DFT results

compound; case; theory; remark; result
perovskite BaZrO3 with 1 Ga for Zr and 1 Nb for Zr in 8 formula units; lowest arrangement found, stress-free, space group C2/m, pseudocubic axes a ≤ b ≤ c, single domain at 0 K and fixed strain; r2SCAN+rVV10 with PBEsol's Born charges and ε∞; "this method missed its lab check; its symmetry isn't settled; its force constants are noisier than usual"; "mean zero-frequency dielectric permittivity ε(0) 58.5; static ε_r (E ∥ a) 54.5; zero-frequency dielectric constant for E ∥ b 54.5; static ε_r along c 66.6"
SrHfO₃ perovskite, 2 K_Sr + 1 V_O per 8 f.u.; stress-free Pm cell, most stable ordering found, pseudocubic frame with a ≤ b ≤ c, single-domain state at 0 K, strain held fixed; r2SCAN+rVV10 with PBEsol's Born charges and ε∞; this method missed its lab check; "mean zero-frequency dielectric permittivity ε(0) 25.3; static ε_r (E ∥ a) 26.2; zero-frequency dielectric constant for E ∥ b 24.9; static ε_r along c 24.9"
ZrO₂ in the tetragonal P42/nmc phase with 6.25% tin substitution on the cation sublattice; -2% biaxial strain relative to the polar phase's (111) plane, lowest-energy orientation for this phase, one Zr₃₀Sn₂O₆₄ SQS cell; DFT-r2SCAN; "the same calculation in r2SCAN+rVV10 missed its lab check; the tetragonal cell is distorted, and is tetragonal only on average; functionals disagree widely"; "average low-frequency dielectric constant at constant strain 48.8; static permittivity normal to the film at fixed strain, with its fourfold axis at about 55° to the film's normal 72.5; lowest principal low-frequency permittivity at constant strain, electronic plus ionic 16.4; middle eigenvalue of the static dielectric tensor at fixed strain 39.1; largest principal low-frequency dielectric constant, clamped (fixed strain) 91.0"
(Ga, V) co-doped monoclinic HfO₂ (P21/c) with 9.38% Ga and 9.38% V on the cation sites; unstressed, disorder represented by a single Hf₂₆Ga₃V₃O₆₄ quasirandom cell; DFT-PBEsol; -; "average low-frequency dielectric constant at constant strain 21.7; lowest principal low-frequency permittivity at constant strain, electronic plus ionic 16.8; middle eigenvalue of the static dielectric tensor at fixed strain 23.0; largest principal low-frequency dielectric constant, clamped (fixed strain) 25.4"
barium-doped tetragonal HfO₂ (space group P42/nmc) with Ba on 6.25% of its cation sites and compensating vacancies on 3.12% of its O sites; -2% biaxial strain relative to the polar phase's (001) plane, lowest-energy orientation for this phase, one Hf₃₀Ba₂O₆₂ SQS cell; DFT-PBEsol; "the same calculation in r2SCAN+rVV10 missed its lab check; the tetragonal cell is distorted, and is tetragonal only on average"; "average low-frequency dielectric constant at constant strain 26.9; out-of-plane static permittivity at constant strain, with the four-fold axis perpendicular to the film 23.7; lowest principal low-frequency permittivity at constant strain, electronic plus ionic 22.9; middle eigenvalue of the static dielectric tensor at fixed strain 28.2; largest principal low-frequency dielectric constant, clamped (fixed strain) 29.5"
perovskite cell of 8 SrHfO₃ units with 1 of its hafnium atoms replaced by germanium; SG P1̄, relaxed to stress = 0, a_pc ≤ b_pc ≤ c_pc, 1 domain, 0 K, const. strain; DFT (LDA); "the same calculation in r2SCAN+rVV10 missed its lab check; functionals give different space groups"; "mean zero-frequency dielectric permittivity ε(0) 30.7; static ε_r (E ∥ a) 31.0; zero-frequency dielectric constant for E ∥ b 31.3; static ε_r along c 30.0"
anatase TiO2 with 1 In for Ti and 1 interstitial Li in 16 formula units; lowest arrangement found, stress-free, space group Pm, the ideal anatase cell's axes a ≤ b, single domain at 0 K and fixed strain; r2SCAN+rVV10 with PBEsol's Born charges and ε∞; "this method missed its lab check; a very soft mode makes the permittivity uncertain along one axis; functionals disagree over twofold along one direction; functionals give different space groups; the cell is polar, so this may be a frozen ferroelectric's response"; "mean zero-frequency dielectric permittivity ε(0) 152; static ε_r (E ∥ a) 81.2; zero-frequency dielectric constant for E ∥ b 350; static ε_r along c 26.4"
tetragonal (P42/nmc) Hf0.5Zr0.5O2 with Ba on 6.25% of the cation sites and W on 6.25% of the cation sites; stress-free, one quasi-random Hf14Zr14Ba2W2O64 cell; DFT (LDA); "the same calculation in r2SCAN+rVV10 missed its lab check; the tetragonal cell is distorted, and is tetragonal only on average"; "average low-frequency dielectric constant at constant strain 36.5; lowest principal low-frequency permittivity at constant strain, electronic plus ionic 25.4; middle eigenvalue of the static dielectric tensor at fixed strain 40.1; largest principal low-frequency dielectric constant, clamped (fixed strain) 44.1"
polar orthorhombic (Pca21) Hf0.75Zr0.25O2 with Ge on 6.25% of the cation sites; stress-free, one quasi-random Hf23Zr7Ge2O64 cell; DFT-r2SCAN; -; "average low-frequency dielectric constant at constant strain 24.5; ε_a at fixed strain (static, long axis) 19.4; clamped static relative permittivity along b 27.5; static dielectric tensor component ε_33 at fixed strain, with 3 along the polar axis c 26.5"
perovskite BaZrO3 with 2 Na for Ba and 1 O vacancy in 8 formula units; lowest arrangement found, stress-free, space group Pmm2, pseudocubic axes a ≤ b ≤ c, single domain at 0 K and fixed strain; r2SCAN+rVV10 with PBEsol's Born charges and ε∞; "this method missed its lab check; the cell is polar, so this may be a frozen ferroelectric's response; its force constants are noisier than usual"; "mean zero-frequency dielectric permittivity ε(0) 35.7; static ε_r (E ∥ a) 32.6; zero-frequency dielectric constant for E ∥ b 37.1; static ε_r along c 37.5"
rutile TiO2 with 1 Mg for Ti and 1 W for Ti in 16 formula units; lowest arrangement found, stress-free, space group Fmm2, the ideal rutile cell's axes a ≤ b, single domain at 0 K and fixed strain; DFT-PBEsol; "the same calculation in r2SCAN+rVV10 missed its lab check; a very soft mode makes the permittivity uncertain along one axis; functionals disagree over twofold along one direction; functionals disagree on how polar it is; the cell is polar, so this may be a frozen ferroelectric's response; undoped rutile TiO2 comes out much too soft"; "mean zero-frequency dielectric permittivity ε(0) 600; static ε_r (E ∥ a) 590; zero-frequency dielectric constant for E ∥ b 590; static ε_r along c 610"
tetragonal (P42/nmc) HfO₂ supercell with 12.5 La atoms per 100 cation sites and 3.12 compensating vacancies per 100 O sites, with the dopants filling consecutive cation planes stacked along [001] of the polar phase; no external stress, supercell composition Hf₂₈La₄O₆₂; DFT-HSE06; "the same calculation in r2SCAN+rVV10 missed its lab check; the tetragonal cell is distorted, and is tetragonal only on average; the cell is held, and may deform if free"; "average low-frequency dielectric constant at constant strain 29.0; lowest principal low-frequency permittivity at constant strain, electronic plus ionic 23.2; middle eigenvalue of the static dielectric tensor at fixed strain 29.0; largest principal low-frequency dielectric constant, clamped (fixed strain) 34.9"
perovskite-type CaTiO₃ with 1 Zn on the Ti sublattice and 1 vacancy on the O sublattice per 8 formula units; minimum-energy configuration among those sampled, fully optimized, P1 symmetry, a ≤ b ≤ c in pseudocubic notation, monodomain, clamped-cell response at 0 K; DFT-PBEsol; "the same calculation in r2SCAN+rVV10 missed its lab check; the cell is polar, so this may be a frozen ferroelectric's response; r2SCAN+rVV10 overestimates undoped CaTiO3's permittivity"; "mean zero-frequency dielectric permittivity ε(0) 146; static ε_r (E ∥ a) 117; zero-frequency dielectric constant for E ∥ b 179; static ε_r along c 141"
monoclinic (P21/c) Hf0.5Zr0.5O2 with Al on 6.25% of the cation sites and P on 6.25% of the cation sites; stress-free, one quasi-random Hf14Zr14Al2P2O64 cell; DFT-r2SCAN; a more distorted form of the stress-free monoclinic phase is lower; "average low-frequency dielectric constant at constant strain 17.9; lowest principal low-frequency permittivity at constant strain, electronic plus ionic 15.4; middle eigenvalue of the static dielectric tensor at fixed strain 17.8; largest principal low-frequency dielectric constant, clamped (fixed strain) 20.6"
tetragonal polymorph of ZrO₂ (P42/nmc) with 6.25% of its cation sites taken by Y and 3.12% by W; unstressed, disorder represented by a single Zr₂₉Y₂WO₆₄ quasirandom cell; r2SCAN+rVV10; this method missed its lab check; "average low-frequency dielectric constant at constant strain 38.9; lowest principal low-frequency permittivity at constant strain, electronic plus ionic 22.1; middle eigenvalue of the static dielectric tensor at fixed strain 43.6; largest principal low-frequency dielectric constant, clamped (fixed strain) 51.1"
nitrogen-doped Hf₀.₅Zr₀.₅O₂, monoclinic P21/c polymorph, 3.12% anion-site substitution, 1.56% of O sites vacant as compensation; +2% biaxial strain relative to the polar phase's (111) plane, lowest-energy orientation for this phase, one Hf₁₆Zr₁₆O₆₁N₂ SQS cell; DFT (LDA); not checked against measurements; "average low-frequency dielectric constant at constant strain 19.5; clamped out-of-plane static dielectric constant, long axis tilted ~55° and 2-fold axis ~55° from the film normal, the normal lying within the obtuse angle 20.2; mean electronic dielectric constant 5.38; lowest principal low-frequency permittivity at constant strain, electronic plus ionic 16.8; middle eigenvalue of the static dielectric tensor at fixed strain 20.6; largest principal low-frequency dielectric constant, clamped (fixed strain) 21.2"
Hf₀.₂₅Zr₀.₇₅O₂ in the tetragonal P42/nmc phase with 6.25% titanium substitution on the cation sublattice; unstressed, disorder represented by a single Zr₂₃Hf₇Ti₂O₆₄ quasirandom cell; DFT-PBEsol; "the same calculation in r2SCAN+rVV10 missed its lab check; the cell is held, and may deform if free"; "average low-frequency dielectric constant at constant strain 60.5; lowest principal low-frequency permittivity at constant strain, electronic plus ionic 19.9; middle eigenvalue of the static dielectric tensor at fixed strain 76.3; largest principal low-frequency dielectric constant, clamped (fixed strain) 85.5"